Calculated properties

HgCd4STe4 in R3m, No. 160 by DFT-r2SCAN -> mass density 5.965 g cm⁻³, mean distance to the closest neighbouring atom 2.749 Å, lattice parameter a 4.547 Å, c 55.63 Å, Cd-site bond distance averaged over the first neighbor shell 2.770 Å
Au3Sn6Bi2Sb in C2/m by DFT-r2SCAN -> mass density 9.637 g cm⁻³, mean distance to the closest neighbouring atom 2.902 Å, lattice parameter a 7.423 Å, b lattice parameter 12.76 Å, c 7.141 Å, lattice parameter β (conventional cell) 110.1 °
GaAlN2 in I-42d, No. 122 by DFT-r2SCAN -> mass density 4.747 g cm⁻³, mean distance to the closest neighbouring atom 1.904 Å, lattice parameter a 4.434 Å, c 8.877 Å, shortest Ga nearest-neighbor distance 1.956 Å
BaBiSe3 in Imma, No. 74 by DFT-r2SCAN -> mass density 6.025 g cm⁻³, mean distance to the closest neighbouring atom 2.974 Å, lattice parameter a 6.498 Å, b lattice parameter 11.21 Å, c 8.825 Å, mean bond length between the Se site and its 2 nearest neighbours 2.892 Å
PdPtGe2S4Se2 in Cm by r²SCAN+rVV10 -> mass density 5.409 g cm⁻³, mean distance to the closest neighbouring atom 2.286 Å, lattice parameter a 14.38 Å, b lattice parameter 3.514 Å, c 9.409 Å, lattice parameter β (conventional cell) 108.9 °
Cu3AgGe2Se2Te4 in P1 by DFT-r2SCAN -> mass density 5.904 g cm⁻³, mean distance to the closest neighbouring atom 2.490 Å, lattice parameter a 6.885 Å, b lattice parameter 7.191 Å, c 7.265 Å, mean Ag–neighbor distance (4 nearest neighbors) 2.735 Å
CsYTlInI6 in R3, No. 146 by DFT-r2SCAN -> mass density 4.318 g cm⁻³, mean distance to the closest neighbouring atom 3.200 Å, lattice parameter a 8.651 Å, c 23.18 Å, mean Tl–neighbor distance (6 nearest neighbors) 3.514 Å, mean In–neighbor distance (6 nearest neighbors) 3.469 Å
Pt3Sn2S2 in R-3m, No. 166 by DFT-r2SCAN -> mass density 10.30 g cm⁻³, mean distance to the closest neighbouring atom 2.462 Å, lattice parameter a 6.172 Å, c 13.01 Å, mean bond length between the Pt site and its 2 nearest neighbours 2.314 Å
NbZr3CN3 in Pmm2, No. 25 by DFT-PBEsol -> mass density 7.490 g cm⁻³, mean distance to the closest neighbouring atom 2.245 Å, lattice parameter a 3.204 Å, b lattice parameter 4.536 Å, c 6.416 Å, mean bond length between the Nb site and its 6 nearest neighbours 2.256 Å
LaPdMgGa2 in F222, No. 22 by DFT-r2SCAN -> mass density 6.527 g cm⁻³, mean distance to the closest neighbouring atom 2.720 Å, lattice parameter a 6.118 Å, b lattice parameter 6.119 Å, c 11.12 Å, mean bond length between the Mg site and its 4 nearest neighbours 2.650 Å
ZrV5Au2 in P-4m2, No. 115 by DFT-r2SCAN -> mass density 10.00 g cm⁻³, mean distance to the closest neighbouring atom 2.531 Å, lattice parameter a 4.939 Å, c 5.035 Å, mean V–neighbor distance (14 nearest neighbors) 2.887 Å, mean Zr–neighbor distance (14 nearest neighbors) 2.914 Å
TiCo2In in Fm-3m, No. 225 by DFT-r2SCAN (remark: doubtful) -> mass density 8.412 g cm⁻³, mean distance to the closest neighbouring atom 2.620 Å, lattice parameter a 6.051 Å, mean bond length between the In site and its 8 nearest neighbours 2.620 Å